r²SCAN predicts that Np2PH2Te [P-3m1, trigonal] has a nearest neighbours (Np–H) of 2.29 Å, a nearest neighbours (Np–P) of 2.88 Å and a nearest neighbours (H–Te) of 3.12 Å.
r²SCAN gives SrPt2In2 [P2_1/m, monoclinic] a permittivity at 633 nm (ε1) of -11 and a permittivity at 633 nm (ε2) of 16.
r²SCAN predicts that Ba3Pd4As4 [Pmmm, orthorhombic] has a shear modulus of 32.8 GPa, a Young's modulus of 85.8 GPa, a Poisson ratio of 0.31, a density of 7.28 g/cm³, a hydrostatic bulk modulus of 72.7 GPa and a universal anisotropy index of 0.10.
r²SCAN gives Y4Ru3Rh [P4/mmm, tetragonal] a states at the Fermi level of 0.53 per eV per atom.
r²SCAN gives CuSeO4 [C2/c, monoclinic] a computed least direct gap of 2.15 eV.
r2SCAN+SOC predicts that VCr6Mn2 [C2/m, monoclinic] has a magnetic anisotropy constant of 0.56 MJ/m³ and a magnetic anisotropy energy of 0.051 meV per magnetic atom.
r²SCAN gives Nb3Sb [Pm-3n, cubic] a plasma frequency of 2.35 eV, a rms Fermi velocity of 3.47 ×10⁵ m/s and a resistivity times mean free path of 32.5 ×10⁻¹⁶ Ω m².
r²SCAN predicts that NbPdGe [Pnma, orthorhombic] has a plasma frequency of 2.72 eV, a rms Fermi velocity of 2.78 ×10⁵ m/s, a resistivity times mean free path of 19.8 ×10⁻¹⁶ Ω m², a lowest plasma frequency of 2.52 eV, a highest plasma frequency of 2.83 eV and a resistivity times mean free path along best axis of 18.2 ×10⁻¹⁶ Ω m².